{"formula": "Ag1 Au4 Sn3 Sr2", "sg": "P-4m2", "case": "neutral V_Au defect (site 1 of 3), 30-atom supercell", "xc": "OFR2", "density of states within about 0.4 eV of the Fermi energy [states/eV per atom]": 0.411}
{"formula": "Ag2 Cu1 Sb1 Se4", "sg": "I-42m", "case": "Li_Ag defect, substituted fraction x = 1/8", "xc": "LDA", "density of states within about 0.4 eV of the Fermi energy [states/eV per atom]": 0.349}
{"formula": "Co2 Ir2 Ti1 Zn2 Zr1", "sg": "P-4m2", "case": "neutral V_Ir defect, 32-atom supercell, elemental reference states", "xc": "GGA-PBEsol", "E_f [eV]": 1.8}
{"formula": "Al2 As3 Ga2 Sb1", "sg": "P3m1", "xc": "HSE", "calculated largest E_g near the Fermi energy [eV]": 0.675, "calculated HOMO-LUMO energy gap ΔE_HL [eV]": 0.675}
{"formula": "Ca2NCl", "sg": "P63/mmc", "case": "(11-20) surface, 5.4 Å film", "xc": "GGA-PBEsol", "γ_surf [J/m^2]": 1.0}
{"formula": "O1 Si10 Sr10", "sg": "C2/m", "case": "Ca_Sr defect (14-fold site), substituted fraction x = 1/20", "xc": "HSE", "ΔE_sub [eV]": -0.5}
{"formula": "Pt1 Rh1 V1 W1", "sg": "Pmmm", "xc": "GGA-PBEsol", "density of states within about 0.4 eV of the Fermi energy [states/eV per atom]": 0.635}
{"formula": "Br6 K1 Rb1 Re1", "sg": "F-43m", "xc": "LDA", "remark": "not the ground state", "formation energy per atom [eV atom⁻¹]": -1.3}
{"formula": "Cu2 Ti1", "sg": "Cmcm", "case": "(100) slab, 11.8 Å thick film", "xc": "r²SCAN", "avg. NN distance r_NN [Å]": 2.557, "separation of the film's two opposite outermost atomic planes [Å]": 10.71, "separation of the closest pair of atoms [Å]": 2.544}
{"formula": "Cd1 S5 Se1 Zn5", "sg": "Cm", "xc": "PBEsol+U", "calculated largest E_g near the Fermi energy [eV]": 1.512, "calculated HOMO-LUMO energy gap ΔE_HL [eV]": 1.512}
{"formula": "In2 Mg3 Pd4", "sg": "P-3m1", "xc": "rMS-RPBEl", "density of states within about 0.4 eV of the Fermi energy [states/eV per atom]": 0.371}
{"formula": "S4 Se2 Sn2 Ta1", "case": "Cl_S defect (next to 3 Sn) in a sheet, substituted fraction x = 1/12", "xc": "GGA-PBEsol", "density of states within about 0.4 eV of the Fermi energy [states/eV per atom]": 0.325}
{"formula": "CaGd2O4", "sg": "Fd-3m", "xc": "GGA-PBEsol", "lattice parameter along the a axis [Å]": 9.665}
{"formula": "As1 Pt1 Sr1", "case": "slab cut parallel to the (11-20) plane, roughly 11 angstroms thick, using the ordered phase's crystallographic axes, outermost strontium atoms replaced by barium", "xc": "GGA-PBEsol", "calculated energy gap [eV]": 0.0}
{"formula": "Co1 Fe2 Ni1", "sg": "Cm", "case": "neutral V_Fe defect (next to 9 Fe and 3 Ni), 36-atom supercell", "xc": "r²SCAN", "mean radial displacement of the defect's first coordination shell (positive outward) [Å]": -0.042, "displacement d_max of the most displaced host atom [Å]": 0.080}
{"formula": "Al1 In5 Sb6", "sg": "P-4m2", "case": "Bi_Sb defect (site 2 of 3), substituted fraction x = 1/24", "xc": "PET-OMat-S (machine-learned potential)", "ΔE_sub [eV]": 0.4}
{"formula": "Al2 Pd2 Ti3", "sg": "R-3m", "xc": "HSE", "density of states within about 0.4 eV of the Fermi energy [states/eV per atom]": 0.296, "spin polarization P close to the Fermi level [%]": 25.13, "largest atomic spin magnetic moment [μB]": 1.334}
{"formula": "S6 Se2 Sn3 Ti1", "sg": "C2", "case": "Te_Se defect, substituted fraction x = 1/4", "xc": "PET-OMAD-S (machine-learned potential)", "ΔE_sub [eV]": 0.5}
{"formula": "Cl6 Ir1 Na1 Rb2", "sg": "P-3m1", "case": "(11-20) slab, 14.0 Å thick film", "xc": "GGA-PBEsol", "γ_surf [J/m^2]": 0.2}
{"formula": "IrPdSi2", "sg": "P21/m", "xc": "r²SCAN", "volume per atom [Å^3/atom]": 15}
{"formula": "Ge4 Ni11 S16 Sb1", "sg": "I-4m2", "xc": "GGA-PBEsol", "density of states within about 0.4 eV of the Fermi energy [states/eV per atom]": 0.698}
{"formula": "Ti2AlN", "sg": "P63/mmc", "case": "P substituting for N, 1 in 8", "xc": "LDA", "remark": "doubtful: it includes the strain energy of another functional's geometry", "ΔE_sub [eV]": 4.2}
{"formula": "Al3 Co1 Ru2", "sg": "Fmmm", "case": "Pt_Al defect (next to 2 Co and 6 Ru), substituted fraction x = 1/12", "xc": "SCAN+rVV10", "remark": "doubtful: it includes the strain energy of another functional's geometry", "ΔE_sub [eV]": 1.9}
{"formula": "Al6 As1 Sb5", "sg": "C2", "case": "(100) slab, 12.9 Å thick film", "xc": "PET-MAD-S 1.6 (machine-learned potential)", "γ_surf [J/m^2]": 0.6}
{"formula": "Sb2 Te3", "sg": "Fdd2", "xc": "r²SCAN", "remark": "doubtful: it relaxed to a cell whose proportions differ from the given one's by over 8%", "hole effective mass (harmonic mean over directions) [mₑ]": 0.154, "experimental value": "Sb2 Te3 (trigonal, R-3m): hole mass 0.34 m_e (density-of-states)"}
{"formula": "Ag3 Au1", "sg": "Cmcm", "case": "(001) slab, 4.7 Å thick film", "xc": "TM", "calculated energy gap [eV]": 0.0}
{"formula": "Cu5 Sb1", "case": "slab cut parallel to the (010) plane, ≈8 Å thick, Sb → Pb substitution at the outermost Sb sites", "xc": "GGA-PBEsol", "workfunction [eV]": 4.4}
{"formula": "Al4 Cr1", "sg": "I4/m", "xc": "r²SCAN", "remark": "doubtful: it relaxed to a cell whose proportions differ from the given one's by over 8%", "calculated energy gap [eV]": 0.0}
{"formula": "Al2 B1 Ga1 P4", "sg": "P3m1", "case": "(11-20) slab, 3.7 Å thick film", "xc": "r²SCAN", "γ_surf [J/m^2]": 0.5}
{"formula": "Sc2Ge3Te6", "sg": "Cm", "xc": "N12", "density of states within about 0.4 eV of the Fermi energy [states/eV per atom]": 0.239}
{"formula": "As4 U3", "sg": "I-43d", "case": "neutral V_U defect, 28-atom supercell", "xc": "GGA-PBEsol", "mean radial displacement of the defect's first coordination shell (positive outward) [Å]": 0.004, "displacement d_max of the most displaced host atom [Å]": 0.096}
{"formula": "Pt4BiSb3Se4", "sg": "Cm", "xc": "PET-MAD-S 1.6 (machine-learned potential)", "polycrystalline transverse sound velocity [km s⁻¹]": 1.541, "Debye characteristic temperature from elastic data [K]": 182.0}